Calculated properties

LuC3O6H3 (R3m, no. 160)
functional: SevenNet-0 (machine-learned potential)
formation energy: -1.50 eV per atom

Li2Pd3O4 (Immm)
functional: HSE06 hybrid DFT
volume: 11.1 Å³ per atom

NbMo (Imma)
functional: AM05
volume: 16.4 Å³ per atom

Cl6SnZr (R-3, no. 148)
functional: evGW0@r2SCAN
calculated smallest direct gap: 4.358 eV

ordered Sn0.25Ge0.375Si0.375 (Amm2, no. 38)
functional: DFT-LDA
bulk modulus: 71 GPa

Al2GaMn (I4/mmm, no. 139)
functional: GGA-PBEsol
longitudinal speed of sound in a polycrystal: 6.323 km/s
transverse speed of sound in a polycrystal: 3.680 km/s
elastic Debye temperature: 507.5 K

CdHg2S5SeZn3 (Cm, no. 8)
functional: GGA-PBEsol
transverse speed of sound in a polycrystal: 1.945 km/s
elastic Debye temperature: 230.8 K

AgCaCu (P4/nmm, no. 129)
functional: GGA-PBEsol
remark: without LO-TO splitting
highest zone-center phonon frequency: 184 cm⁻¹

InGa5Bi6 (P3m1), -1% biaxial strain in the (0001) plane
functional: r2SCAN meta-GGA
remark: doubtful: differences from other cells or methods may come from unequal k-meshes, smearings or other settings
lowest optical phonon at the zone centre (negative if imaginary): 20.07 cm⁻¹

BrCs2I3Mg (Immm, no. 71)
functional: HSE06 hybrid DFT
remark: doubtful: it includes the strain energy of another functional's geometry
energy of mixing from Cs2MgBr4 and Cs2MgI4 in the I4/mmm structure: -3.600 meV/atom

N3TaTi2 (P63mc, no. 186)
functional: PBEsol+DMFT
calculated band gap: 0.00 eV

Y4HfZrN6 (C2/m), -3.6% biaxial strain in the (001) plane
functional: r2SCAN meta-GGA
longest distance from N to its first shell of neighbours: 2.427 Å
strain normal to the (001) plane: 1.986 %

BrI (Cmcm, no. 63), on the lattice of ICl
functional: DFT-LDA
calculated band gap: 1.36 eV

chalcopyrite N2SiZn, at 2.5 GPa
functional: GLLB-SC
calculated smallest direct gap: 5.295 eV

CrW3 (Cmmm, no. 65)
functional: DFT-LDA
density of states within about 0.2 eV of the Fermi level: 0.641 states/eV per atom
mean Fermi velocity: 5.464 10⁵ m/s

IrCu4Al5 (P4/m)
functional: GGA-PBEsol
remark: without LO-TO splitting
highest zone-center phonon frequency: 381 cm⁻¹